First-principles data

## cuprite Cu2O, N at the O position, lowest-energy structure taken separately for each charge
r2SCAN meta-GGA results
remark: one charge would lose its carrier to a band; not checked against measurements
E(+/0) - E_VBM: -0.13 eV
pressure coefficient of the energy separation from the VBM up to the (+1/0) level: 0 meV/GPa
pressure derivative of the (+1/0) level depth below the conduction-band minimum: 18 meV/GPa

## zinc-blende Ge0.5Si0.5 (space group F-43m), K at the Ge position
r2SCAN with HSE06 band edges + a hydrogenic model with r2SCAN's band mass results
remark: not converged with the cell's size
acceptor ionization energy (0/-): 0.03 eV
E_CBM - E(0/-): 1.06 eV

## cubic O3Y2, interstitial Au
G0W0@r2SCAN + r2SCAN relaxation energies results
remark: a lower state may be missing; spin-orbit coupling matters here, and is left out; less sure for a partly filled d or f shell; the carriers may be the host's own; the host's gap may be too narrow; the guest may have taken a host atom's site; not converged with the cell's size; not checked against measurements
E(+/-) - E_VBM: 3.74 eV

## indium gallium zinc oxide (InGaZnO4) (space group P2/m), Zn vacancy, ordered-cation model, N↑ − N↓ equivalent to 1 μB at q = -1 and 0 μB at q = -2
DD-r2SCAN results
remark: one charge is never the lowest (negative U)
E(-/2-) - E_VBM: 1.77 eV
E_CBM - E(-/2-): 2.31 eV

## P on Mo's site in free-standing monolayer 2H-MoTe2
rev-vdW-DF2 results
remark: such values missed their lab check
E(-/2-) - E_VBM: 1.73 eV
E_CBM - E(-/2-): -0.62 eV
(-1/-2) transition level referenced to vacuum: -3.35 eV

## Ge-I, substitutional Ta impurity, lowest-energy structure taken separately for each charge
r2SCAN meta-GGA results
acceptor ionization energy (0/-): 0.13 eV
pressure coefficient of the energy separation from the VBM up to the (0/-1) level: 2 meV/GPa
pressure derivative of the (0/-1) level depth below the conduction-band minimum: 44 meV/GPa

## an extra Be atom in amorphous SiO2, mean over cells' lowest sites
PBEsol on r2SCAN geometries results
remark: not checked against measurements; a learned potential made the glass
E(2+/0) - E_VBM: 2.47 eV

## rhombohedral FOY (space group R-3m), interstitial W
G0W0@r2SCAN + r2SCAN relaxation energies results
remark: a lower state may be missing; spin-orbit coupling matters here, and is left out; less sure for a partly filled d or f shell; an unsure finite-size correction; the host's gap may be too narrow; not converged with the cell's size; not checked against measurements
E(3+/2+) - E_VBM: 2.99 eV

## zinc-blende InSb (space group F-43m), interstitial Si
DD-RSH-CAM + a hydrogenic model with r2SCAN's band mass results
remark: an unsure finite-size correction; a lower state may be missing; spin-orbit coupling matters here, and is left out; this method missed its lab check
E(2+/+) - E_VBM: 0.44 eV
E_CBM - E(2+/+): 0.00 eV
E(+/0) - E_VBM: 0.44 eV
donor ionization energy (+/0): 0.00 eV

## corundum (Al2O3), Zn at the Al position, lowest-energy structure taken separately for each charge
HSE06 hybrid DFT results
remark: not checked against measurements
acceptor ionization energy (0/-): 1.03 eV
pressure coefficient of the energy separation from the VBM up to the (0/-1) level: 8 meV/GPa
pressure derivative of the (0/-1) level depth below the conduction-band minimum: 43 meV/GPa

## β-Ga2O3, Mn at the Ga position, Ga site in a shell of 6 O, mean radius 2.00 Å, charge states 0 and -1 with net moments of 4 μB and 5 μB respectively
r2SCAN meta-GGA results
remark: this method missed its lab check
acceptor ionization energy (0/-): 2.87 eV
E_CBM - E(0/-): 0.15 eV

## sinoite (N2OSi2), Si vacancy, N↑ − N↓ equivalent to 0 μB at q = 0 and 1 μB at q = -1, higher-lying local minimum at q = 0
DD-r2SCAN results
remark: one charge is never the lowest (negative U)
acceptor ionization energy (0/-): 1.74 eV
E_CBM - E(0/-): 6.31 eV

## zinc-blende CSi, F at the C position, lowest-energy structure taken separately for each charge
r2SCAN meta-GGA results
remark: not checked against measurements
E(3+/2+) - E_VBM: 0.67 eV
pressure coefficient of the energy separation from the VBM up to the (+3/+2) level: 3 meV/GPa
pressure derivative of the (+3/+2) level depth below the conduction-band minimum: -6 meV/GPa

## 2H-WSe2 (space group P63/mmc), interstitial Si
DD-RSH-CAM results
remark: a lower state may be missing; this method missed its lab check
E(2+/0) - E_VBM: 0.77 eV
E_CBM - E(2+/0): 0.74 eV

## hexagonal La2O3 (space group P-3m1), interstitial Ru
HSE06 hybrid DFT results
remark: a lower state may be missing; less sure for a partly filled d or f shell; r2SCAN misplaces the host's 4f levels; an unsure finite-size correction; the host's gap may be too narrow; this method missed its lab check
E(5+/4+) - E_VBM: 0.84 eV
E_CBM - E(5+/4+): 4.43 eV

## CuAu-I ordered In0.5Ga0.5As (space group P-4m2), Ti at the Ga position, ordered alloy, lowest-energy configuration for each charge state
DD-r2SCAN results
remark: not checked against measurements
E(+/0) - E_VBM: 0.34 eV
pressure coefficient of the energy separation from the VBM up to the (+1/0) level: 2 meV/GPa
pressure derivative of the (+1/0) level depth below the conduction-band minimum: 98 meV/GPa